[RPBE] hexagonal Ru₂Sc in P6₃/mmc (remark: not checked against measurements): λ = 0.901, λtr (∥ a) = 0.865, transport electron-phonon coupling strength λtr for current along c = 0.885, logarithmically averaged phonon energy ħω_log = 14.3 meV